Q: What does RPBE//rev-vdW-DF2 give for the reaction ScCp2Cl* + H* → ScCp2* + HCl* on Al/Sc-terminated Al3Sc(111) precovered with 10.3 H per nm² (slab area 2.03 × 10⁻¹⁴ cm² per cell) (remark: the saddle has no imaginary mode on a rigid slab)?
A: The ΔE‡ from the separately adsorbed reactants is 1.70 eV.

Task: estimate the r2SCAN-D4//ωB97X-D3(BJ) result for the gas-phase reaction Ru(C2H5)Cp(CO)2 + Si(NH2)4 → Ru(C2H5)(NH2)(CO)2 + Si(NH2)3(cyclo[CHCHCHCHCH]) (second reactant: a molecular model of an amino group; surface modeled: silicon nitride) (remark: not checked against measurements; another of the model's groups binds in the highest saddle, which may lie too low).
Answer: 298 K enthalpy of the transition structure for elementary step 1 of 2 on the singlet PES relative to infinitely separated reactants 97.8 kJ mol⁻¹

Task: estimate the RPBE-D3//r2SCAN+rVV10 result for the BF3/GaAs(110) adsorption system with a bare substrate (molecular adsorbate, areal density 0.74 nm⁻²) (remark: the same calculation in r2SCAN+rVV10 missed its lab check).
Answer: adsorption energy, negative when adsorption is favourable -0.31 eV

Task: estimate the DLPNO-CCSD(T)/CBS//B3LYP-D4 plus ωB97M-V/SMD solvation result for Si nitride Si-N scission by HF (Si(NH2)2(OH)-NHSiH3 cluster, aqueous phase) (1 further explicit water, etchant at 1 mol/L, associative path) (remark: this method missed its lab check).
Answer: Gibbs free energy of the product complex relative to the separated reactants at 25 °C -76.2 kJ mol⁻¹

Task: estimate the r²SCAN result for a F_O-V_O pair in alpha-quartz O2Si (N↑ − N↓ equivalent to 1 μB at q = +2 and 0 μB at q = +1, higher-lying local minimum at q = +1) (remark: one charge is never the lowest (negative U); the pair isn't bound at some charges; such values missed their lab check).
Answer: relaxation energy in charge state +2, from the equilibrium geometry of charge state +1 1.57 eV, Huang-Rhys parameter for charge state +2, from the relaxed geometry of charge state +1 36, ħΩ (charge +2, +2/+1 configuration coordinate) 38 meV, relaxation energy in charge state +1, from the equilibrium geometry of charge state +2 1.84 eV, Huang-Rhys parameter for charge state +1, from the relaxed geometry of charge state +2 52 and ħΩ (charge +1, +2/+1 configuration coordinate) 31 meV

Task: estimate the r2SCAN+rVV10//rev-vdW-DF2 result for the surface reaction COH_ads → CO_ads + H_ads on single-crystal Rh(100) (remark: not checked against measurements).
Answer: reaction energy E_rxn, non-interacting separate adsorbates -0.69 eV

Task: estimate the HSE06 on r2SCAN geometries result for substitutionally Hf-doped Zn2SnO4 (P4122) (25% of Sn sites, 3.1×10²¹ cm⁻³) (regularly spaced neutral dopants, constrained to the pristine r2SCAN cell, no SO coupling) (remark: not checked against measurements).
Answer: doped-to-undoped conduction band velocity ratio at the filling level for one electron per dopant, corrected for supercell band folding 1.02, Bloch spectral weight of the unfolded CB where EF would lie if each dopant donated one electron 90 %, relative Hf weight in conduction-band states at the one-electron-per-dopant filling level 1.7 % and wavefunction weight of the undoped conduction band on the replaced atom, at the nominal Fermi level for one electron per impurity atom 6.1 %

Q: What does r2SCAN on PBEsol geometries give for randomly distributed Ir_Ti substitutional defects in Si2Ti in Fddd (Ti-site fraction 9%, overall site fraction 2.9/100)?
A: The approximate Ti share of the projected DOS at the Fermi level is 75 %, the approximate Si share of the projected DOS at the Fermi level is 18 % and the approximate Ir share of the projected DOS at the Fermi level is 8 %.

Task: estimate the r²SCAN result for a Zn atom (bonded to 4 O; 3.83 Å from the defect) at interstitial H (charge +1; as a hydroxyl; nearest metals Ga at 2.5 Å, In at 2.6 Å, In at 2.6 Å, In at 2.9 Å and In at 3.1 Å) in amorphous 5:1:3 indium-gallium-zinc oxide (remark: not checked against measurements; a learned potential made the glass; without the cell's charged background, about 0.2 eV higher per unit of positive charge; with the core hole its sign may differ).
Answer: ΔEB(Zn 1s, initial state) with respect to the pristine-film Zn average 0.47 eV and initial-state Zn 1s core-level binding energy shift relative to the same atom in the defect-free structure 0.00 eV

Task: estimate the LAK on r2SCAN geometries result for an O atom (bonded to 4 In at 2.14 to 2.29 Å) (the lower in coupling of 2 such) in In2O3 (amorphous) (sample 5, generated by quenching, no defect introduced) (remark: such values missed their lab check; a learned potential made the glass).
Answer: C_Q (e²qQ/h) of ¹⁷O -0.60 MHz

Task: estimate the HSE06 result for a Sc_Si-Sc_Si pair in 4H-CSi in P63mc (both on k sites of Si, spin moment 0 μB in charge state 0 and 1 μB in charge state -1, metastable in charge state -1) (remark: the spin is unsure; may be a broken-symmetry spin state; such values missed their lab check).
Answer: relaxation energy in charge state 0, from the equilibrium geometry of charge state -1 0.34 eV, Huang-Rhys parameter for charge state 0, from the relaxed geometry of charge state -1 6.2, ħΩ (charge 0, 0/-1 configuration coordinate) 46 meV, relaxation energy in charge state -1, from the equilibrium geometry of charge state 0 0.43 eV, Huang-Rhys parameter for charge state -1, from the relaxed geometry of charge state 0 7.7 and ħΩ (charge -1, 0/-1 configuration coordinate) 50 meV

Task: estimate the HSE06 result for Si interstitial near the SiO2/Si3N4 interface (1.8 Å into the amorphous SiO2 from interface 1, bonded to 1 N + 2 O + 1 Si at charge +2, bonded to 2 O + 2 Si at charge 0) (remark: one site in one model; a metastable level; includes a wider rearrangement of the stack; the defect moves or rebonds away from this site; this method missed its lab check; includes rebonding).
Answer: energy of the vertical +1 → 0 charge transition level measured from the valence band edge of amorphous Si3N4 3.05 eV, E(q = 0, geometry of q = +1) − E(q = 0, relaxed geometry) 1.71 eV and ΔQ (+1/0) 16.3 amu^½ Å